Simulation summary

Cd2ZnTe2Se (space group Cmc21), (110) surface, ending in ZnSe over CdTe, from the bulk band edges | r2SCAN+rVV10 | ionization energy 5.56 eV
(001) SnBrCl surface (space group Pnma, orthorhombic), Br-terminated, with Sn beneath, from the bulk band edges | r2SCAN+rVV10 | ionization energy 6.76 eV
(001) tetragonal scheelite BVO surface, terminated by 2 O, with BiV beneath, from the bulk band edges | DFT-r2SCAN | ionization energy 7.43 eV
GaVO4 (space group Cmcm), (010) surface, ending in half a plane of Ga over 2 O, from the bulk band edges | DFT-HSE06 | ionization energy 9.60 eV